We ran HSE06 on ordered In0.25Ga0.375Al0.375N (space group Cm, monoclinic) and found that its calculated largest spacing between adjacent energy levels near the Fermi level is 2.609 eV and its calculated energy gap between occupied and unoccupied states is 2.609 eV.